DFT results

| formula | symmetry | method | remark | mixing energy relative to Ga2Se2Te and Ga2S2Te in the I41md structure [meV atom⁻¹] |
|---|---|---|---|---|
| Ga2SeSTe | Cc | HSE06 hybrid DFT | doubtful: it includes the strain energy of another functional's geometry | 0.679 |